Within r²SCAN, TaPdAu (space group Imm2) is found to have a stiffness coefficient c<sub>44</sub> of 130 GPa, a stiffness coefficient c<sub>55</sub> of 64.4 GPa and a stiffness coefficient c<sub>66</sub> of 122 GPa.
Within r²SCAN, Al<sub>6</sub>Co<sub>5</sub>Fe (space group Cmmm, No. 65) is found to have an average Bader volume per Fe atom of 18.1 Å^3, an average Bader volume per Co atom of 17.7 Å^3 and an average Bader volume per Al atom of 4.8 Å^3.
SnPt<sub>6</sub>Sc<sub>5</sub> (space group Immm, No. 71) was studied in r²SCAN (remark: metallic, and in good metals electrons carry most of the heat), where its bulk modulus divided by modulus of rigidity equals 4.22, its v<sub>l</sub> equals 4.03 km/s, its shear wave velocity equals 1.71 km/s, its Debye sound velocity v<sub>D</sub> equals 1.93 km/s, its Debye temperature equals 221 K and its minimal lattice thermal conductivity (k<sub>min</sub>) equals 0.61 W/(m·K).
MnRhPd6 (space group C2/m) was studied in r²SCAN, where its bulk modulus K equals 177 GPa.